Within r²SCAN, Sb on La's site in hexagonal La2O3 in P-3m1 (net spin 0 μB at charge +2 and 1 μB at charge +1, in a metastable form at charge +1) (remark: one charge is never the lowest (negative U); such energies were too low in their lab check) is found to have a vertical photoionization energy (electron release from charge +1) of 3.93 eV. C on Si's site next to a vacancy of N in β-Si3N4 in P63/m (on the N site with 3 Si neighbours at a mean 1.74 Å, net spin 0 μB at charge -1 and 1 μB at charge -2, in a metastable form at charge -2) was studied in HISS (remark: such values missed their lab check), where its vertical photoionization energy (electron release from charge -2) equals 1.53 eV and its vertical emission energy if radiative (hole capture at charge -2) equals 5.09 eV. A complex of Ga-site Zr and a Ga monovacancy in β-Ga2O3 (first Ga site 4-coordinate by O, mean 1.84 Å, second Ga site 4-coordinate by O, mean 1.84 Å, spin-only moments 2 μB (charge +2) and 1 μB (charge +1)) was studied in HSE06 (remark: the same atoms are lower as another defect; one charge is never the lowest (negative U); the pair isn't bound at some charges; the host also self-traps holes; such energies were too low in their lab check), where its vertical photoionization energy (hole release from charge +2) equals 3.75 eV. Ti-site Cu in rutile TiO2 in P4_2/mnm (total spin moment of 1 μB in the -2 charge state and 0 μB in the -3 charge state) was studied in HISS (remark: depends on the cell's size; such values missed their lab check), where its vertical photoionization energy (electron release from charge -3) equals 1.42 eV. Within HISS, Hf on Mg's site in MgO in Fm-3m (net spin 1 μB at charge +1 and 2 μB at charge 0) (remark: such values missed their lab check) is found to have a vertical photoionization energy (electron release from charge 0) of 2.01 eV and a vertical emission energy if radiative (hole capture at charge 0) of 5.80 eV. Within HSE06, Hf-site La in ordered Hf0.5Zr0.5O2 in Pc (total spin moment of 2 μB in the +1 charge state and 1 μB in the 0 charge state) (remark: the same atoms are lower as another defect; the host also self-traps holes; such energies were too low in their lab check) is found to have a vertical photoionization energy (hole release from charge +1) of 2.04 eV. Sn-site Cu in tetragonal rutile SnO2 (total spin moment of 2 μB in the -1 charge state and 1 μB in the -2 charge state) was studied in r²SCAN (remark: one charge would lose its carrier to a band; such energies were too low in their lab check), where its vertical photoionization energy (electron release from charge -2) equals 0.34 eV and its vertical emission energy if radiative (hole capture at charge -2) equals 1.44 eV. A Ge monovacancy in alpha-quartz GeO2 in P3_121 (total spin moment of 0 μB in the 0 charge state and 1 μB in the -1 charge state, with a metastable structure in the -1 charge state) was studied in DD-r2SCAN (remark: one charge is never the lowest (negative U); such values missed their lab check), where its vertical photoionization energy (electron release from charge -1) equals 3.46 eV and its vertical emission energy if radiative (hole capture at charge -1) equals 4.37 eV. Within DD-r2SCAN, Zr-site Y in monoclinic ZrO2 (total spin moment of 1 μB in the 0 charge state and 0 μB in the -1 charge state) (remark: the same atoms are lower as another defect; the host also self-traps holes; such values missed their lab check) is found to have a vertical photoionization energy (hole release from charge 0) of 2.29 eV. Within HISS, a complex of Al-site Ca and a N monovacancy in wurtzite AlN in P6_3mc (total spin moment of 1 μB in the -1 charge state and 0 μB in the -2 charge state) (remark: a lower electronic state was found; such values missed their lab check) is found to have a vertical photoionization energy (electron release from charge -2) of 1.58 eV, a vertical emission energy if radiative (hole capture at charge -2) of 5.04 eV and a vertical photoionization energy (hole release from charge -1) of 6.60 eV. As on Ge's site next to C on Ge's site in diamond-cubic Ge in Fd-3m (net spin 1 μB at charge 0 and 0 μB at charge -1) was studied in r²SCAN (remark: the pair isn't bound at some charges; such energies were too low in their lab check), where its vertical photoionization energy (electron release from charge -1) equals 0.15 eV and its vertical emission energy if radiative (hole capture at charge -1) equals 0.30 eV. Within HISS, a complex of Hf-site Al and Hf-site Al in m-HfO2 (total spin moment of 1 μB in the +1 charge state and 0 μB in the 0 charge state) (remark: the same atoms are lower as another defect; the host also self-traps holes; such values missed their lab check) is found to have a vertical photoionization energy (hole release from charge +1) of 3.03 eV.